MACE-MPA-0 (machine-learned potential) run on Mn₂FePtCo₂ intermetallic (P4mm) (remark: without LO-TO splitting) finished: highest phonon wavenumber at q = 0 (without LO–TO splitting) = 252 cm^-1
PBEsol run on USn intermetallic (R3̄m), ε_[0001] = +1.6%, uniaxial (remark: without LO-TO splitting) finished: highest phonon wavenumber at q = 0 (without LO–TO splitting) = 142 cm^-1
PBEsol run on GaInCr2O8 (P-3m1) (remark: without LO-TO splitting) finished: highest phonon wavenumber at q = 0 (without LO–TO splitting) = 1011 cm^-1
EAM (force field) run on Fe₃CoPt₂ intermetallic (C2/m) (remark: without LO-TO splitting) finished: highest phonon wavenumber at q = 0 (without LO–TO splitting) = 256 cm^-1
LDA run on CdHg₃S₃Te (R3m) (remark: without LO-TO splitting) finished: highest phonon wavenumber at q = 0 (without LO–TO splitting) = 276 cm^-1
SevenNet-0 (machine-learned potential) run on YScCO (R3̄m) (remark: without LO-TO splitting) finished: highest phonon wavenumber at q = 0 (without LO–TO splitting) = 524 cm^-1
PET-OMat-S (machine-learned potential) run on Ti₂Ag₃ intermetallic (Cmcm) (remark: without LO-TO splitting) finished: highest phonon wavenumber at q = 0 (without LO–TO splitting) = 211 cm^-1
PET-MAD-S 1.6 (machine-learned potential) run on scandium rhodium boride (Sc₂Rh₆B) (Fm3̄m) (remark: without LO-TO splitting) finished: highest phonon wavenumber at q = 0 (without LO–TO splitting) = 611 cm^-1
rev-vdW-DF2 run on CsAs₄N₃O₆ (P6/mmm) (remark: without LO-TO splitting) finished: highest phonon wavenumber at q = 0 (without LO–TO splitting) = 2113 cm^-1
r²SCAN run on magnesium sodium tin sulfide (MgNa₂SnS₄) (I4̄) (remark: without LO-TO splitting) finished: highest phonon wavenumber at q = 0 (without LO–TO splitting) = 364 cm^-1
PBEsol run on HfS2, sheet (remark: without LO-TO splitting) finished: highest phonon wavenumber at q = 0 (without LO–TO splitting) = 324 cm^-1
MACE-MPA-0 (machine-learned potential) run on osmium gallium oxide (OsGaO₄) (P2₁/c) (remark: without LO-TO splitting) finished: highest phonon wavenumber at q = 0 (without LO–TO splitting) = 658 cm^-1